DFT results

When tin mercury sulfide (SnHgS2) in R3m is calculated with PBEsol, the formation energy from the elements is -0.24 eV atom⁻¹.

We ran PBEsol on cesium lanthanum bismuth sulfide (Cs2LaBiS4) in P2/m and found that its formation energy from the elements is -1.37 eV atom⁻¹.

We ran LDA on zirconium selenide (Zr2Se) in P63/mmc and found that its lowest ω_opt(Γ) (< 0 if imaginary) is 80.35 cm⁻¹.

When cesium sodium lutetium iodide (Cs2NaLuI6) in Fm-3m is calculated with N12, the Hill-averaged shear modulus GH is 6.37 GPa, the Young's modulus E in the Hill approximation is 16.28 GPa, the elastic stiffness constant C11 is 24.77 GPa, the elastic stiffness constant C12 is 5.98 GPa and the elastic stiffness constant C44 is 4.89 GPa.

When TaWSiC3 in P3m1 is calculated with HSE06, the mean density of states in a window of roughly ±0.2 eV centred on EF is 0.250 states/eV per atom, the Hill-averaged shear modulus GH is 100.2 GPa, the Young's modulus E in the Hill approximation is 263.9 GPa, the elastic stiffness constant C11 is 411.4 GPa, the elastic stiffness constant C12 is 134.9 GPa and the elastic stiffness constant C13 is 154.1 GPa.

We ran N12 on defect stannite ZnGa2Se4 in I-42m (remark: doubtful) and found that its static dielectric constant κ is 10.5.

When LiZrIrPb intermetallic in F-43m is calculated with PBEsol, the elastic stiffness constant C44 is 85.16 GPa, the Poisson's ratio (Voigt–Reuss–Hill average) is 0.305, the aggregate compressional wave velocity VP is 4.308 km s⁻¹, the polycrystalline shear wave velocity is 2.281 km s⁻¹ and the Debye temperature derived from elastic moduli is 294.3 K.

When Pt3TeS3Se2 in Cm is calculated with r2SCAN+D3(BJ), the formation energy from the elements is -0.45 eV atom⁻¹.

We ran r²SCAN on Nb3FeRh2 in P4/mmm and found that its net magnetic moment μ is 0.29 μ_B/atom.

We ran r²SCAN on Hg6SSe5 in P3m1 and found that its formation energy from the elements is -0.24 eV atom⁻¹.

When lead gallium niobium oxide (Pb2GaNbO6) in I4/m is calculated with HSE06+BSE, the n_BSE(589 nm) is 2.732.

When Nb2Ru2CN2 in Imm2 is calculated with r2SCAN+SOC, the volume per atom is 11.3 Å3/atom.

We ran AM05 on Cu7Al intermetallic in Fm-3m and found that its formation energy from the elements is -0.09 eV atom⁻¹.

When In3Al2PAs4 in R3m is calculated with r²SCAN, the hole conductivity effective mass (directional harmonic mean) is 0.169 m0.

When Cu3In in Pm-3m (on the lattice of Ag3In) is calculated with HSE06, the calculated VBM–CBM gap is 0.00 eV.

When Al5N2As3 in Imm2 is calculated with PBEsol, the lowest ω_opt(Γ) (< 0 if imaginary) is 85.95 cm⁻¹.